Computed values

MgSO3·6H2O in No. 146 by r²SCAN+rVV10 → magnitude of the S quadrupole coupling constant 36.0 MHz, highest nuclear quadrupole resonance frequency of sulfur 18.0 MHz
C14H15BrO in No. 4 by r²SCAN+rVV10 → magnitude of the Br quadrupole coupling constant 552 MHz, highest nuclear quadrupole resonance frequency of bromine 276 MHz